rhombohedral FrTlH [#166] / r2SCAN+rVV10 / ΔHf: -0.16 eV atom⁻¹
tetragonal RuIr6Zn [#123] / r2SCAN / ΔHf: -0.05 eV atom⁻¹
Na(H2)(SH) [Pmc21] / r2SCAN+rVV10 / ΔHf: -0.45 eV atom⁻¹
triclinic NaZn(OH)3·3H2O [#2] / r2SCAN+rVV10 / ΔHf: -1.22 eV atom⁻¹
orthorhombic La2PtCu5 [#63] / r2SCAN / ΔHf: -0.36 eV atom⁻¹
monoclinic Ba6MgAu3 [#11] / r2SCAN / ΔHf: -0.45 eV atom⁻¹
monoclinic AgVO2F2 [#11] / r2SCAN / ΔHf: -2.20 eV atom⁻¹
rhombohedral Li3Ce3HfS8 [#166] / r2SCAN / ΔHf: -2.01 eV atom⁻¹
monoclinic YAu5 [#8] / r2SCAN / ΔHf: -0.47 eV atom⁻¹
NiP3O9 [P-1] / r2SCAN+U / ΔHf: -2.05 eV atom⁻¹
trigonal TiAgB [#164] / r2SCAN / ΔHf: -0.52 eV atom⁻¹
orthorhombic FeZn2 [#63] / r2SCAN / ΔHf: -0.02 eV atom⁻¹
Li4FeRuO6 [C2] / r2SCAN+U / ΔHf: -1.90 eV atom⁻¹
tetragonal Co4Al3Si [#123] / r2SCAN / ΔHf: -0.52 eV atom⁻¹
orthorhombic ScZr2Cu4Si4 [#71] / r2SCAN / ΔHf: -0.62 eV atom⁻¹
cubic NaBi2Sb3O11 [#201] / r2SCAN / ΔHf: -1.60 eV atom⁻¹